[r²SCAN+rVV10] octafluorocyclobutane adsorbed on fluorinated monoclinic ZrO2(-111), with 18.0 F per nm², adsorbed without dissociation, 0.75/nm² (remark: the surface is metastable, as it has a lower form): shortest bond from adsorbate F to surface Zr = 2.82 Å, largest change in C-F bond length on adsorption = 0.026 Å